Computed values

At the B3LYP-D4/C-PCM level, the intermediate in the aqueous cleavage of the Si-Ge bond of Si(GeH3)(OH)2-GeH3 (a cluster model of SiGe) by water (helped by HF) (3 further explicit waters, etchant at 1 mol/L, direct path with no adduct; at this point: with the bond broken and a new group on the center) shows an interatomic distance r(Si-Ge) for the bond to the departing group of 4.353 Å.
According to B3LYP-D4/C-PCM, the fourth transition state in the aqueous cleavage of the Si-Ge bond of SiH2(GeH3)-GeH3 (a cluster model of SiGe) by HF2⁻ with NH4⁺ (3 further explicit waters, etchant at 1 mol/L, its parts already together, associative path; at this point: H transfer) has an interatomic distance r(Si-Ge) for the bond to the departing group of 5.751 Å and a magnitude of the imaginary vibrational frequency of 498 1/cm.
According to B3LYP-D4/C-PCM, the third intermediate in the aqueous cleavage of the Si-Ge bond of Si(OSiH3)2(GeH3)-GeH3 (a cluster model of SiGe under its native oxide) by F⁻ (3 further explicit waters, etchant at 1 mol/L, associative path; at this point: with the bond broken and a new group on the center) has an interatomic distance r(Si-Ge) for the bond to the departing group of 4.382 Å, a silicon–fluorine distance in the new bond of 1.723 Å and a new bond–leaving group bond angle of 138 °.
At the B3LYP-D4/C-PCM level, the first transition state in the aqueous cleavage of the Si-Ge bond of SiH2(GeH3)-GeH3 (a cluster model of SiGe) by water (helped by ethylenediamine) (3 further explicit waters, etchant at 1 mol/L, associative path; at this point: Si-O forms) shows an interatomic distance r(Si-Ge) for the bond to the departing group of 2.385 Å, a magnitude of the imaginary vibrational frequency of 116 1/cm, a length of the forming Si–O bond of 2.388 Å and an entering group–reaction centre–leaving group angle of 84 °.
At the B3LYP-D4/C-PCM level, the intermediate in the aqueous oxidation of the Si-Ge bond of SiH2(GeH3)-GeH3 (a cluster model of SiGe) by HO2⁻ (3 further explicit waters, etchant at 1 mol/L, multistep oxidation; at this point: adduct) shows an interatomic distance r(Si-Ge) for the bond to the departing group of 2.409 Å, a silicon–oxygen distance in the new bond of 1.847 Å and a new bond–leaving group bond angle of 87 °.
At the B3LYP-D4/C-PCM level, the intermediate in the aqueous oxidation of the Si-Ge bond of Si(GeH3)F2-GeH3 (a cluster model of SiGe) by H2O2 (3 further explicit waters, etchant at 1 mol/L, multistep oxidation; at this point: adduct) shows an interatomic distance r(Si-Ge) for the bond to the departing group of 2.415 Å, a silicon–oxygen distance in the new bond of 1.845 Å and a new bond–leaving group bond angle of 86 °.
At the B3LYP-D4/C-PCM level, the second transition state in the aqueous cleavage of the Si-Ge bond of Si(OSiH3)(GeH3)2-GeH3 (a cluster model of SiGe under its native oxide) by HF (3 further explicit waters, etchant at 1 mol/L, associative path; at this point: Si-Ge breaks and H transfer) shows an interatomic distance r(Si-Ge) for the bond to the departing group of 3.412 Å and a magnitude of the imaginary vibrational frequency of 156 1/cm.
According to B3LYP-D4/C-PCM, the second transition state in the aqueous oxidation of the Si-Ge bond of SiH(GeH3)2-GeH3 (a cluster model of SiGe) by peracetic acid (3 further explicit waters, etchant at 1 mol/L, multistep oxidation; at this point: Ge-O forms, Si-Ge breaks, O-O breaks and 2 H transfers) has an interatomic distance r(Si-Ge) for the bond to the departing group of 2.484 Å and a magnitude of the imaginary vibrational frequency of 489 1/cm.
According to B3LYP-D4/C-PCM, the first intermediate in the aqueous cleavage of the Si-Ge bond of SiH(OH)2-GeH3 (a cluster model of SiGe) by HF (3 further explicit waters, etchant at 1 mol/L, associative path; at this point: adduct) has an interatomic distance r(Si-Ge) for the bond to the departing group of 2.404 Å, a silicon–fluorine distance in the new bond of 1.777 Å and a new bond–leaving group bond angle of 87 °.
According to B3LYP-D4/C-PCM, the first intermediate in the aqueous cleavage of the Si-Ge bond of SiH2(OH)-GeH3 (a cluster model of SiGe) by HF (3 further explicit waters, etchant at 1 mol/L, associative path; at this point: adduct) has an interatomic distance r(Si-Ge) for the bond to the departing group of 2.410 Å, a silicon–fluorine distance in the new bond of 1.867 Å and a new bond–leaving group bond angle of 86 °.
At the B3LYP-D4/C-PCM level, the third transition state in the aqueous cleavage of the Si-Ge bond of SiH(OH)2-GeH3 (a cluster model of SiGe) by OH⁻ (3 further explicit waters, etchant at 1 mol/L, associative path; at this point: H transfer) shows an interatomic distance r(Si-Ge) for the bond to the departing group of 4.102 Å and a magnitude of the imaginary vibrational frequency of 1361 1/cm.
At the B3LYP-D4/C-PCM level, the second intermediate in the aqueous cleavage of the Si-Ge bond of Si(GeH3)2(OH)-GeH3 (a cluster model of SiGe) by HF (3 further explicit waters, etchant at 1 mol/L, associative path; at this point: with the bond broken and a new group on the center) shows an interatomic distance r(Si-Ge) for the bond to the departing group of 4.288 Å, a silicon–fluorine distance in the new bond of 1.641 Å and a new bond–leaving group bond angle of 110 °.